{"compound": "orthorhombic lithium thiogallate(100)", "space_group": "Pmn2₁", "system": "t_film = 17.1 Å", "method": "HSE06@PBE", "E_vac − E_VBM [eV]": 6.7}
{"compound": "ferroelectric LiNbO3", "space_group": "R3c", "system": "(11-20) surface, 10.3 Å film", "method": "DFT-PBEsol", "E_vac − E_VBM [eV]": 7.0}
{"compound": "GeSiO4", "space_group": "C2221", "system": "(110) surface, 15.2 Å film", "method": "DFT (LDA)", "E_vac − E_VBM [eV]": 8.6}
{"compound": "rhombohedral GaAlO₃(101̄1)", "space_group": "R3̄", "system": "t_film = 12.1 Å", "method": "DFT-PBEsol", "E_vac − E_VBM [eV]": 7.1}
{"compound": "rhombohedral CdInAlO₄(112̄0)", "space_group": "R3m", "system": "t_film = 6.7 Å", "method": "PW91", "E_vac − E_VBM [eV]": 6.0}
{"compound": "orthorhombic GaAlN₂(100)", "space_group": "Pmn2₁", "system": "t_film = 9.5 Å", "method": "DFT-PBE", "E_vac − E_VBM [eV]": 5.8}
{"compound": "wurtzite aluminum arsenide(101̄0)", "space_group": "P6₃mc", "system": "t_film = 17.4 Å", "method": "DFT-PBEsol", "E_vac − E_VBM [eV]": 5.3, "measured": "AlAs (F-43m): ionisation energy 6 eV"}
{"compound": "monoclinic H₄CdZnO₄", "space_group": "P2/m", "system": "2D slab, 1L", "method": "PBEsol+D3", "E_vac − E_VBM [eV]": 4.0}